Computed values

- monoclinic HfO₂ (P2₁/c, monoclinic), In_Hf-Si_Hf, charge 0, spin 1/2, about C1 symmetry, nucleus: Hf with 7 O at 2.03 to 2.25 Å, 2.22 Å from the atom with the most spin: DD-PBE0 on HSE06 geometries (remark: a lower, rearranged state exists; the isotropic part lacks core polarization) ¹⁷⁷Hf isotropic hyperfine parameter a_iso -21.1 MHz, ¹⁷⁷Hf dipolar HFC A_dip (A∥ = A_iso + 2A_dip) 0.66 MHz
- ordered Hf₀.₅Zr₀.₅O₂ (Pc, monoclinic), Al_Hf-Ta_Hf, polar orthorhombic phase, Hf and Zr in alternate (001) planes, charge +1, spin 1/2, about C1 symmetry, nucleus: Hf with 7 O at 2.05 to 2.27 Å, 3.72 Å from the atom with the most spin: DD-PBE0 on HSE06 geometries (remark: the isotropic part lacks core polarization) ¹⁷⁷Hf isotropic hyperfine parameter a_iso -5.46 MHz, ¹⁷⁷Hf dipolar HFC A_dip (A∥ = A_iso + 2A_dip) 0.19 MHz
- hafnon (HfO₄Si), Al_Si-Al_Si, charge -1, spin 1/2, about Cs symmetry, nucleus: Hf with 8 O at 2.07 to 2.32 Å, 2.19 Å from the atom with the most spin: PBEsol on HSE06 geometries (remark: this charge is never the stable one; the isotropic part lacks core polarization) ¹⁷⁷Hf isotropic hyperfine parameter a_iso -11.0 MHz, ¹⁷⁷Hf dipolar HFC A_dip (A∥ = A_iso + 2A_dip) -0.39 MHz
- AlN, Hf_Al-Hf_Al, charge -1, spin 1/2, about Cs symmetry, nucleus: Hf with 5 N at 2.04 to 2.93 Å, part of the defect and with the most spin, mean of 2 alike: PBEsol on HSE06 geometries (remark: hardly checked against measurements for such a metal; the orbital term is left out, and may be large; the isotropic part lacks core polarization) ¹⁷⁷Hf isotropic hyperfine parameter a_iso 10.4 MHz, ¹⁷⁷Hf dipolar HFC A_dip (A∥ = A_iso + 2A_dip) -7.52 MHz
- α-quartz O₂Si (P3₂21, trigonal), F_O-Hf_Si, charge 0, spin 1/2, about C1 symmetry, nucleus: Hf with 3 O at 1.91 to 1.92 Å and 1 F at 1.99 Å, part of the defect, 2.94 Å from the atom with the most spin: PBEsol on HSE06 geometries (remark: this charge is never the stable one; the isotropic part lacks core polarization) ¹⁷⁷Hf isotropic hyperfine parameter a_iso 166 MHz, ¹⁷⁷Hf dipolar HFC A_dip (A∥ = A_iso + 2A_dip) 16.6 MHz